| Crystal | Case | Functional | Remark | Result |
|---|---|---|---|---|
| bare W(110) | reaction Zr(NMe2)4 → Zr(NMe2)3* + NMe2* (Zr(NMe2)4 = tetrakis(dimethylamido)zirconium) at a full inhibitor layer of acetic acid (bound by AcOH → C2H3O2* + ½ H2; 7.4 per nm²), 1.48 nm² cell, gas at 10 Pa | transition-state theory on r²SCAN+rVV10 | not checked against measurements; from a constrained structure, not a true saddle; the final products' energy is unknown; the inhibitors move aside, over an unknown barrier; with estimated vibrations | log10 of the site-normalized net reaction rate in s⁻¹ at 150 °C, with competing channels neglected -71.8; log10 of the site-normalized net reaction rate in s⁻¹ at 250 °C, with competing channels neglected -59.4; log10 of the site-normalized net reaction rate in s⁻¹ at 350 °C, with competing channels neglected -50.9 |
| clean (111) surface of copper | reaction [C2H5O]* + MoO2Cl2 → Cl* + [C2H5O]MoO2Cl at a full inhibitor layer of ethanol (bound by EtOH → C2H5O* + ½ H2; 4.7 per nm²), 1.48 nm² periodic slab, gas held at 10 Pa | transition-state theory on r²SCAN+rVV10 | not checked against measurements; a higher saddle may lie on the way; with estimated vibrations | log10 of the site-normalized net reaction rate in s⁻¹ at 250 °C, with competing channels neglected 4.2; log10 of the site-normalized net reaction rate in s⁻¹ at 400 °C, with competing channels neglected 4.2; log10 of the site-normalized net reaction rate in s⁻¹ at 550 °C, with competing channels neglected 4.1 |
| methylated amorphous SiO2 (a model of SiOCH), with 2.8 Si-CH3 and 1.4 OH per nm² | reaction O-H* + Ru(cymene)(chd) → O-Ru(cymene)(chd·H)* (Ru(cymene)(chd) = (1,3-cyclohexadiene)(p-cymene)ruthenium) at a full inhibitor layer of bis(dimethylamino)dimethylsilane (bound by SiMe2(NMe2)2 + H* → SiC4H12N* + C2H7N; 0.7 per nm²), 1.45 nm² cell, gas at 10 Pa | transition-state theory on optB88-vdW//r²SCAN+rVV10 | not checked against measurements; from a constrained structure, not a true saddle; one patch of a glass that a learned potential made; the product can fall back, so it assumes a further step that takes 1 s; the slab may have a lower form; with estimated vibrations | log10 of the site-normalized net reaction rate in s⁻¹ at 150 °C, with competing channels neglected -11.9; log10 of the site-normalized net reaction rate in s⁻¹ at 250 °C, with competing channels neglected -10.3; log10 of the site-normalized net reaction rate in s⁻¹ at 350 °C, with competing channels neglected -10.4 |
| clean TiN(100) surface | reaction RuCp2 → C10H9Ru* + H* (by C-H scission, with the H going to the surface's N; RuCp2 = bis(cyclopentadienyl)ruthenium) at a full inhibitor layer of trimethoxy(propyl)silane (bound by Si(nPr)(OMe)3 → SiC5H13O2* + CH3O*; 1.7 per nm²), less one molecule per cell,, 1.78 nm² periodic slab, gas held at 10 Pa | transition-state theory on rev-vdW-DF2//r²SCAN+rVV10 | not checked against measurements; the product can fall back, so it assumes a further step that takes 1 s; with estimated vibrations | log10 of the site-normalized net reaction rate in s⁻¹ at 150 °C, with competing channels neglected -13.0; log10 of the site-normalized net reaction rate in s⁻¹ at 250 °C, with competing channels neglected -12.9; log10 of the site-normalized net reaction rate in s⁻¹ at 350 °C, with competing channels neglected -12.7 |
| bare Ru(0001) | reaction [C4H9S]* + Ru(tmm)(CO)3 → [C4H9S]Ru(tmm)(CO)2* + CO (Ru(tmm)(CO)3 = tricarbonyl(trimethylenemethane)ruthenium) at a full inhibitor layer of butanethiol (bound by BuSH → C4H9S* + ½ H2; 5.7 per nm²), less one molecule per cell,, 1.57 nm² cell, gas at 10 Pa | transition-state theory on optB88-vdW//r²SCAN+rVV10 | not checked against measurements; from a constrained structure, not a true saddle; other bonds change too; the true top may be higher; with estimated vibrations | log10 of the site-normalized net reaction rate in s⁻¹ at 150 °C, with competing channels neglected -16.7; log10 of the site-normalized net reaction rate in s⁻¹ at 250 °C, with competing channels neglected -13.8; log10 of the site-normalized net reaction rate in s⁻¹ at 350 °C, with competing channels neglected -11.7 |
| Cu2O(100) with 5.6 bridging OH per nm² (a model of copper's native oxide) | reaction Hf(OtBu)4 → Hf(OtBu)3* + OtBu* (with further changes of bonds; Hf(OtBu)4 = tetrakis(tert-butoxo)hafnium), 1.43 nm² cell, gas at 10 Pa | transition-state theory on optB88-vdW//r²SCAN+rVV10 | r2SCAN+rVV10 missed its lab check on sticking probabilities; crowded by its periodic images; includes a rearrangement of the surface; other bonds change too; the product can fall back, so it assumes a further step that takes 1 s; with estimated vibrations | log10 of the site-normalized net reaction rate in s⁻¹ at 150 °C, with competing channels neglected -1.2; log10 of the site-normalized net reaction rate in s⁻¹ at 250 °C, with competing channels neglected -4.6; log10 of the site-normalized net reaction rate in s⁻¹ at 350 °C, with competing channels neglected -7.0; log10 of the site-normalized net reaction rate in s⁻¹ at 450 °C, with competing channels neglected -8.6 |
| a-Si3N4 with 4.3 NH2/nm² and 4.3 NH/nm² | reaction [C2H3O2]* + Ru(tmm)(CO)3 → [C2H3O2]Ru(tmm)(CO)2* + CO (Ru(tmm)(CO)3 = tricarbonyl(trimethylenemethane)ruthenium) at a full inhibitor layer of acetic acid (bound by AcOH + NH2* → C2H3O2* + NH3; 4.3 per nm²), less one molecule per cell,, 1.16 nm² periodic slab, gas held at 10 Pa | transition-state theory on r²SCAN+rVV10 | not checked against measurements; an unconfirmed saddle; its edge-sharing tetrahedra may be unusually reactive; one patch of a glass that a learned potential made; the slab has a lower form; with estimated vibrations | log10 of the site-normalized net reaction rate in s⁻¹ at 150 °C, with competing channels neglected -13.7; log10 of the site-normalized net reaction rate in s⁻¹ at 250 °C, with competing channels neglected -11.1; log10 of the site-normalized net reaction rate in s⁻¹ at 350 °C, with competing channels neglected -9.3 |
| amorphous TiO2 with 4.1 OH per nm² | reaction O-[C5H13O2Si]* + MoCl5 → O-MoCl4* + [C5H13O2Si]Cl at a full inhibitor layer of trimethoxy(propyl)silane (bound by Si(nPr)(OMe)3 + H* → SiC5H13O2* + CH4O; 2.0 per nm²), 1.46 nm² cell, gas at 10 Pa | transition-state theory on optB88-vdW//r²SCAN+rVV10 | not checked against measurements; an unconfirmed saddle; one patch of a glass that a learned potential made; with estimated vibrations | log10 of the site-normalized net reaction rate in s⁻¹ at 250 °C, with competing channels neglected -7.9; log10 of the site-normalized net reaction rate in s⁻¹ at 400 °C, with competing channels neglected -6.5; log10 of the site-normalized net reaction rate in s⁻¹ at 550 °C, with competing channels neglected -5.6 |
| amorphous Al2O3 with 7.2 OH per 100 Å² of surface | reaction O-H* + BuCN → O-(BuCN·H)* (BuCN = pentanenitrile), 1.11 nm² periodic slab, gas held at 10 Pa | transition-state theory on HSE06-D3(BJ)//r²SCAN+rVV10 | r2SCAN+rVV10 missed its lab check on sticking probabilities; a higher saddle may lie on the way; one patch of a glass that a learned potential made; the product can fall back, so it assumes a further step that takes 1 s; the slab has a lower form | log10 of the site-normalized net reaction rate in s⁻¹ at 150 °C, with competing channels neglected -6.3; log10 of the site-normalized net reaction rate in s⁻¹ at 250 °C, with competing channels neglected -7.8; log10 of the site-normalized net reaction rate in s⁻¹ at 350 °C, with competing channels neglected -8.9; log10 of the site-normalized net reaction rate in s⁻¹ at 450 °C, with competing channels neglected -9.7 |
| H-terminated Si(110) (one H per top-layer Si atom) | reaction AsH3 → AsH2* + H* (opening one of the surface's Si-Si bonds), 1.25 nm² periodic slab, gas held at 10 Pa | transition-state theory on optB88-vdW//r²SCAN+rVV10 | r2SCAN+rVV10 missed its lab check on sticking probabilities; the product can fall back, so it assumes a further step that takes 1 s; with estimated vibrations | log10 of the site-normalized net reaction rate in s⁻¹ at 150 °C, with competing channels neglected -22.1; log10 of the site-normalized net reaction rate in s⁻¹ at 250 °C, with competing channels neglected -17.5; log10 of the site-normalized net reaction rate in s⁻¹ at 350 °C, with competing channels neglected -14.4; log10 of the site-normalized net reaction rate in s⁻¹ at 450 °C, with competing channels neglected -12.8 |
| bare Mo(110) | reaction MoCl5 → MoCl4* + Cl* at a full inhibitor layer of 3-hexyne (bound by hexyne → C6H9* + ½ H2; 3.3 per nm²), less one molecule per cell,, 1.54 nm² cell, gas at 10 Pa | transition-state theory on rev-vdW-DF2//r²SCAN+rVV10 | not checked against measurements; an unconfirmed saddle; other bonds change too; the product can fall back, so it assumes a further step that takes 1 s; with estimated vibrations | log10 of the site-normalized net reaction rate in s⁻¹ at 250 °C, with competing channels neglected 3.8; log10 of the site-normalized net reaction rate in s⁻¹ at 400 °C, with competing channels neglected 3.1; log10 of the site-normalized net reaction rate in s⁻¹ at 550 °C, with competing channels neglected 2.5 |
| clean (111) surface of platinum | reaction [C5H6O2]H* + Hf(NMe2)4 → [C5H6O2]Hf(NMe2)3* + HNMe2 (Hf(NMe2)4 = tetrakis(dimethylamido)hafnium) at a full inhibitor layer of acetylacetone (enol) (bound by Hacac → C5H7O2* + ½ H2; 2.4 per nm²), 1.67 nm² periodic slab, gas held at 10 Pa | transition-state theory on r²SCAN+rVV10 | not checked against measurements; with estimated vibrations | log10 of the site-normalized net reaction rate in s⁻¹ at 150 °C, with competing channels neglected 3.4; log10 of the site-normalized net reaction rate in s⁻¹ at 250 °C, with competing channels neglected 1.6; log10 of the site-normalized net reaction rate in s⁻¹ at 350 °C, with competing channels neglected 0.4 |
| amorphous MoO3, OH coverage 4.1 nm⁻² (native MoOx model) | reaction SiMe3(NMe2) → SiMe3* + NMe2* (SiMe3(NMe2) = (dimethylamino)trimethylsilane), 1.46 nm² periodic slab, gas held at 10 Pa | transition-state theory on HSE06-D3(BJ)//r²SCAN+rVV10 | r2SCAN+rVV10 missed its lab check on sticking probabilities; a lower, reacted state exists; an electron probably moves on adsorption; one patch of a glass that a learned potential made; the adsorbed molecule is an ion; the product can fall back, so it assumes a further step that takes 1 s; with estimated vibrations | log10 of the site-normalized net reaction rate in s⁻¹ at 150 °C, with competing channels neglected -9.0; log10 of the site-normalized net reaction rate in s⁻¹ at 250 °C, with competing channels neglected -7.9; log10 of the site-normalized net reaction rate in s⁻¹ at 350 °C, with competing channels neglected -7.1; log10 of the site-normalized net reaction rate in s⁻¹ at 450 °C, with competing channels neglected -7.4 |
| clean (0001) surface of cobalt | reaction [C5H7O2]* + Hf(NMe2)4 → NMe2* + [C5H7O2]Hf(NMe2)3* (Hf(NMe2)4 = tetrakis(dimethylamido)hafnium) at a full inhibitor layer of acetylacetone (enol) (bound by Hacac → C5H7O2* + ½ H2; 2.7 per nm²), less one molecule per cell,, 1.47 nm² periodic slab, gas held at 10 Pa | transition-state theory on optB88-vdW//r²SCAN+rVV10 | not checked against measurements; from a constrained structure, not a true saddle; the product can fall back, so it assumes a further step that takes 1 s; with estimated vibrations | log10 of the site-normalized net reaction rate in s⁻¹ at 150 °C, with competing channels neglected -7.3; log10 of the site-normalized net reaction rate in s⁻¹ at 250 °C, with competing channels neglected -9.5; log10 of the site-normalized net reaction rate in s⁻¹ at 350 °C, with competing channels neglected -10.9 |
| amorphous HfO2 with 6.7 OH per 100 Å² of surface | reaction MoCl5 → MoCl4* + Cl* at a full inhibitor layer of acetic acid (bound by AcOH + OH* → C2H3O2* + H2O; 6.7 per nm²), less one molecule per cell,, 1.19 nm² periodic slab, gas held at 10 Pa | transition-state theory on HSE06-D3(BJ)//r²SCAN+rVV10 | not checked against measurements; a higher saddle may lie on the way; an unconfirmed saddle; one patch of a glass that a learned potential made; other bonds change too; the product can fall back, so it assumes a further step that takes 1 s; with estimated vibrations | log10 of the site-normalized net reaction rate in s⁻¹ at 250 °C, with competing channels neglected -24.7; log10 of the site-normalized net reaction rate in s⁻¹ at 400 °C, with competing channels neglected -19.6; log10 of the site-normalized net reaction rate in s⁻¹ at 550 °C, with competing channels neglected -16.9 |
| wurtzite CoO(0001) with 5.7 bridging OH per nm² (a model of native cobalt oxide) | reaction [C4H9S]* + MoCl5 → Cl* + [C4H9S]MoCl4 at a full inhibitor layer of butanethiol (bound by BuSH + OH* → C4H9S* + H2O; 5.7 per nm²), 1.40 nm² periodic slab, gas held at 10 Pa | transition-state theory on HSE06-D3(BJ)//r²SCAN+rVV10 | not checked against measurements; a higher saddle may lie on the way; from a constrained structure, not a true saddle; in the adsorbed product the ligand only bridges to the surface; its electronic state is in doubt; other bonds change too; the separated products may be too high; with estimated vibrations | log10 of the site-normalized net reaction rate in s⁻¹ at 250 °C, with competing channels neglected -15.1; log10 of the site-normalized net reaction rate in s⁻¹ at 400 °C, with competing channels neglected -11.8; log10 of the site-normalized net reaction rate in s⁻¹ at 550 °C, with competing channels neglected -9.7 |